{"formula": "NbFeLi4Te2O12", "sg": "P1, no. 1", "xc": "HSE06", "calculated Eg^SOC [eV]": 3.40}
{"formula": "Co2ZnGa5 intermetallic", "sg": "P42/m, no. 84", "xc": "r2SCAN with spin–orbit coupling", "μ_orb of Co (spins ∥ c) [μ_B]": 0.016, "Co orbital moment for magnetization along the a axis [μ_B]": 0.019}
{"formula": "manganese tin selenide Mn3Sn2Se2", "sg": "R-3m, no. 166", "xc": "r2SCAN", "Mn–Se nearest-neighbor distance [angstrom]": 2.43, "Mn–Sn nearest-neighbor distance [angstrom]": 2.91}
{"formula": "Yb3OSF5", "sg": "Pm, no. 6", "xc": "r2SCAN", "magnetic moment [μB/atom]": 0.30}
{"formula": "C20H32Ag2N6O6P2", "sg": "P-1, no. 2", "xc": "r2SCAN+rVV10", "mean Ag Bader volume [Å^3]": 22.9, "mean C Bader volume [Å^3]": 8.7, "mean P Bader volume [Å^3]": 13.5, "mean O Bader volume [Å^3]": 17.6, "mean N Bader volume [Å^3]": 10.0, "mean H Bader volume [Å^3]": 5.7}
{"formula": "RbAuSe2", "sg": "Cmcm", "xc": "r2SCAN+rVV10", "Au–Se nearest-neighbor distance [angstrom]": 2.47, "Rb–Se nearest-neighbor distance [angstrom]": 3.49}
{"formula": "barium mercury fluoride Ba2HgF8", "sg": "Immm, no. 71", "xc": "r2SCAN", "magnetic moment [μB/atom]": 0.00}
{"formula": "LiPuO6P", "sg": "P-1, no. 2", "xc": "r2SCAN", "volume per atom [Å³ per atom]": 13.2}
{"formula": "Lu2OsPd intermetallic", "sg": "P4/mmm, no. 123", "xc": "r2SCAN", "ħω_p [eV]": 4.01, "rms band velocity at the Fermi level [×10⁵ m/s]": 6.46, "ρ0λ product [×10⁻¹⁶ Ω m²]": 21.6, "plasma frequency along the direction where it is lowest [eV]": 3.42, "maximum Drude plasma frequency [eV]": 4.99, "ρλ along the most favorable axis [×10⁻¹⁶ Ω m²]": 13.4}
{"formula": "C6H10Cl2CuN14", "sg": "P21/c, no. 14", "xc": "r2SCAN+rVV10", "onset of opposite-spin states below the top of the valence band [eV]": 0.33, "E_CBM(opposite spin) − E_CBM [eV]": 2.02}
{"formula": "ZrAu5Zn4", "sg": "P4/mmm", "xc": "r2SCAN", "Zr-projected spin moment magnitude from a calculation with spin-orbit coupling [μ_B]": 0.40}
{"formula": "HfGeO4", "sg": "I41/amd", "xc": "r2SCAN", "mean Hf Bader volume [Å^3]": 9.6, "mean Ge Bader volume [Å^3]": 7.8, "mean O Bader volume [Å^3]": 13.1}
{"formula": "CaPtSn3 intermetallic", "sg": "I4mm, no. 107", "xc": "r2SCAN", "average net Bader charge per Ca atom [e]": 1.46, "average net Bader charge per Pt atom [e]": -1.43, "average net Bader charge per Sn atom [e]": -0.01}
{"formula": "copper silicide Cu3Si", "sg": "Pm-3n, no. 223", "xc": "r2SCAN", "average net Bader charge per Cu atom [e]": 0.01, "average net Bader charge per Si atom [e]": -0.04}
{"formula": "ScPtZn2 intermetallic", "sg": "Fm-3m, no. 225", "xc": "r2SCAN", "volume per atom [Å³ per atom]": 15.2}
{"formula": "lanthanum magnesium copper silicide LaMgCuSi2", "sg": "I-4m2, no. 119", "xc": "r2SCAN", "imaginary part of the dielectric constant due to interband transitions at 0.5 eV": 27, "imaginary part of the dielectric constant due to interband transitions at 0.75 eV": 19, "imaginary part of the dielectric constant due to interband transitions at 1 eV": 23, "imaginary part of the dielectric constant due to interband transitions at 1.25 eV": 19, "imaginary part of the dielectric constant due to interband transitions at 1.5 eV": 19, "imaginary part of the dielectric constant due to interband transitions at 2 eV": 18}
{"formula": "holmium gold silicide HoAu2Si2", "sg": "I4/mmm, no. 139", "xc": "r2SCAN", "shortest Si–Si distance [angstrom]": 2.28, "Au–Si nearest-neighbor distance [angstrom]": 2.54, "Ho–Si nearest-neighbor distance [angstrom]": 3.20}
{"formula": "sodium terbium molybdenum oxide Na5TbMo4O16", "sg": "I41/a, no. 88", "xc": "r2SCAN shifted to the HSE06 gap", "long-wavelength index of refraction": 1.90, "high-frequency relative permittivity": 3.61, "589 nm refractive index": 1.94, "zero-frequency electronic birefringence Δn(0)": 0.003, "birefringence at 589 nm": 0.004, "Vd": 30}
{"formula": "C8H15AlN4O8P2", "sg": "P-1, no. 2", "xc": "r2SCAN+rVV10", "Al 3p PDOS per atom integrated over occupied states": 0.7, "DOS-weighted average of E − E_VBM over occupied Al 3p states [eV]": -5.42, "C 2p PDOS per atom integrated over occupied states": 2.8, "DOS-weighted average of E − E_VBM over occupied C 2p states [eV]": -4.89, "P 3p PDOS per atom integrated over occupied states": 1.1, "DOS-weighted average of E − E_VBM over occupied P 3p states [eV]": -5.65}
{"formula": "YRu2Ga3 intermetallic", "sg": "Cmcm, no. 63", "xc": "r2SCAN", "imaginary part of the dielectric constant due to interband transitions at 3 eV": 7.2, "imaginary part of the dielectric constant due to interband transitions at 5 eV": 8.3}
{"formula": "Ce2TaNbN6", "sg": "P21/c", "xc": "r2SCAN", "electron density-of-states effective mass [m₀]": 0.57, "conduction band effective density of states Nc at 300 K [cm⁻³]": 1.1e+19, "E_CB2 − E_CB1 [eV]": 0.27, "hole effective mass mh* [m₀]": 0.33, "m*_DOS,h [m₀]": 0.30, "VB effective density of states at 300 K [cm⁻³]": 4.2e+18}
{"formula": "ordered Rb0.25Na0.75CaBr3", "sg": "Im-3, no. 204", "xc": "r2SCAN+rVV10", "electron density-of-states effective mass [m₀]": 0.35, "conduction band effective density of states Nc at 300 K [cm⁻³]": 5.2e+18, "E_CB2 − E_CB1 [eV]": 0.63, "hole effective mass mh* [m₀]": 3.8, "m*_DOS,h [m₀]": 7.9, "VB effective density of states at 300 K [cm⁻³]": 5.6e+20}
{"formula": "Y4Sr2Sb3N2", "sg": "I4/mmm, no. 139", "xc": "r2SCAN+rVV10", "imaginary part of the dielectric constant due to interband transitions at 3 eV": 9.2, "imaginary part of the dielectric constant due to interband transitions at 5 eV": 8.3}
{"formula": "rubidium indium selenide RbInSe2", "sg": "C2/c, no. 15", "xc": "r2SCAN with spin–orbit coupling", "r2SCAN gap with SOC [eV]": 2.07}